First-principles data

GAM gives B substituting for Zn in wurtzite-derived zinc silicon nitride (on 1 of 8 sublattice sites) a net spin moment of the cell of 1 μB and a largest spin moment on one atom of 0.078 μB.

r2SCAN+rVV10 predicts that Os_Fe (next to 3 Co, 7 Fe and 4 Ga) in rhombohedral Fe4CoGa2 (R-3m) (1 of 16 replaced) (remark: doubtful) has a net spin moment of the cell of 44.06 μB.

PBEsol+D3(BJ) gives Hg_Ga (site 3 of 5) in trigonal In3Ga5TeSe7 (P3m1) (1 of 15 replaced) (remark: doubtful) a net spin moment of the cell of 0.102 μB and a largest spin moment on one atom of 0.019 μB.

MGGAC predicts that V_Cd× (next to 4 S) in orthorhombic Cd6S5Se (C222) (24 atoms/cell) (remark: doubtful: the moment doesn't fit the electron count, so bands are partly filled on this k-mesh) has a net spin moment of the cell of 1.778 μB and a largest spin moment on one atom of 0.235 μB.

vdW-DF2 gives Sb_Te (site 2 of 2) in orthorhombic Pb2SeTe (Imma) (12.5% Sb doping) (remark: doubtful: the moment doesn't fit the electron count, so bands are partly filled on this k-mesh) a net spin moment of the cell of 0.659 μB and a largest spin moment on one atom of 0.113 μB.

r2SCAN+D3(BJ)-ATM gives Na substituting for Al in chalcopyrite AgAlS2 (I-42d) (1 in 8) a net spin moment of the cell of 1.991 μB and a largest spin moment on one atom of 0.154 μB.

HSE06 gives a neutral Pt vacancy in beta-PtO2 (Pnnm) (24-atom cell) a net spin moment of the cell of 4 μB and a largest spin moment on one atom of 0.590 μB.

AM05 gives Ga_I× (next to 2 Ga, 3 K and 1 Na) in monoclinic K2NaGaI4 (P2/m) (32 atoms/cell) a net spin moment of the cell of 1.999 μB and a largest spin moment on one atom of 0.359 μB.

PBEsol predicts that a neutral F vacancy (3-fold site) in Cs2SbOF5 (I4mm) (36-atom cell) has a net spin moment of the cell of 1 μB and a largest spin moment on one atom of 0.291 μB.

PBEsol gives In_Sn (site 1 of 2) in rhombohedral MgGeSn2O6 (R3) (1 of 8 replaced) a net spin moment of the cell of 0.994 μB and a largest spin moment on one atom of 0.093 μB.

PBEsol predicts that V_Ag× in tetragonal BaAg2F8 (I422) (33 atoms/cell) has a net spin moment of the cell of 3 μB and a largest spin moment on one atom of 0.709 μB.

HISS predicts that Ag_Au in monoclinic CrMn2AuN (P2) (1 of 6 replaced) has a net spin moment of the cell of 0.327 μB and a largest spin moment on one atom of 3.753 μB.